## tetragonal Fe$_3$Co$_4$Ga intermetallic (P4/mmm), (001) facet
r2SCAN results
γ$_{surf}$: 2.54 J/m²